Computed values

Crystal  Space group  System  Method  Density of states within about 0.2 eV of the Fermi energy [states/eV per atom]
Y-Cu-Zn compound Y3CuZn2  P4/mmm  (110) surface plane, 9.8 Å thick layer  BEEF-vdW  1.035
ScNiAlN  P4/nmm  (101) surface, 9.4 Å film  DFT (LDA)  0.500